Calculations on In2Mg2S5 (P-3m1) with r2SCAN+rVV10 yield a gap slope with pressure of 55.6 meV/GPa, a calculated gap slope with log volume of -2.30 eV, a calculated least direct gap slope with log volume of -2.30 eV and a hydrostatic bulk modulus of 41.3 GPa.
Calculations on lead fluoride sulfate (C2/c) with r²SCAN yield a gap slope with pressure of 12.3 meV/GPa, a calculated gap slope with log volume of -0.89 eV, a calculated least direct gap slope with log volume of -1.21 eV and a hydrostatic bulk modulus of 72.5 GPa.
With r2SCAN+U, we obtain for MoCrF5 (P21/c) a gap slope with pressure of -78.5 meV/GPa, a calculated gap slope with log volume of 2.45 eV, a calculated least direct gap slope with log volume of 2.47 eV, a log moment slope with log volume of 0.06 and a hydrostatic bulk modulus of 31.2 GPa.
Calculations on C8H8O6Zn (C2/c) with r2SCAN+rVV10 yield a gap slope with pressure of -56.7 meV/GPa, a calculated gap slope with log volume of 1.60 eV, a calculated least direct gap slope with log volume of 1.60 eV and a hydrostatic bulk modulus of 28.2 GPa.
Calculations on CuCaRbH4 (P21/m) with r²SCAN yield a gap slope with pressure of 25.5 meV/GPa, a calculated gap slope with log volume of -0.58 eV, a calculated least direct gap slope with log volume of -0.78 eV and a hydrostatic bulk modulus of 22.9 GPa.
Calculations on SmTl9Te6 (I4/m) with r2SCAN+rVV10 (remark: 4f levels left out) yield a gap slope with pressure of -104 meV/GPa, a calculated gap slope with log volume of 3.18 eV, a calculated least direct gap slope with log volume of 2.33 eV and a hydrostatic bulk modulus of 30.6 GPa.
With r²SCAN, we obtain for InAg3F6 (R-3c) a gap slope with pressure of -34.9 meV/GPa, a calculated gap slope with log volume of 1.46 eV, a calculated least direct gap slope with log volume of 1.46 eV and a hydrostatic bulk modulus of 41.9 GPa.
With r2SCAN+rVV10, we obtain for SnAg2BaSe3S (P1) a gap slope with pressure of -68.5 meV/GPa, a calculated gap slope with log volume of 2.43 eV, a calculated least direct gap slope with log volume of 2.19 eV and a hydrostatic bulk modulus of 35.4 GPa.